transition-state theory on optB88-vdW//r²SCAN+rVV10 run on bare W(110) surface, reaction [C5H7O2]* + MoOCl4 → Cl* + [C5H7O2]MoOCl3* at a full inhibitor layer of acetylacetone (enol) (bound by Hacac → C5H7O2* + ½ H2; 2.7 per nm²), 1.48 nm² cell, gas at 10 Pa (remark: not checked against measurements; each molecule is taken to wait as the bound ion; from a constrained structure, not a true saddle; other bonds change too; the adsorbed precursor is ionized, so this holds only at about one per cell; the top may be a constrained point on the way into the layer; with estimated vibrations) finished: Arrhenius E_a of the reaction from the adsorbed state at 400 °C = 0.80 eV, log10 of the rate constant from the adsorbed state in s⁻¹ at 400 °C = 5.9, log10 of the site-normalized forward reaction rate in s⁻¹ at 400 °C, treating the reaction as irreversible = 3.6